| compound | case | theory | remark | result |
|---|---|---|---|---|
| t-HfO2:La (P42/nmc) with 6.25% La on the cation sublattice and 1.56% charge-compensating V_O on the O sublattice | epitaxial constraint: polar phase (001), biaxial strain -1%, orientation of lowest energy for this phase, 1 SQS, Hf30La2O63 | r2SCAN+rVV10 | the tetragonal cell is distorted, and is tetragonal only on average | mean net Bader charge of La 2.15 e; mean net Bader charge of Hf 2.73 e; mean net Bader charge of O -1.37 e |
| t-ZrO2:La (P42/nmc) with 6.25% La on the cation sublattice and 1.56% charge-compensating V_O on the O sublattice | epitaxial constraint: polar phase (001), biaxial strain -3%, orientation of lowest energy for this phase, 1 SQS, Zr30La2O63 | r2SCAN+rVV10 | - | mean net Bader charge of La 2.14 e; mean net Bader charge of Zr 2.69 e; mean net Bader charge of O -1.35 e |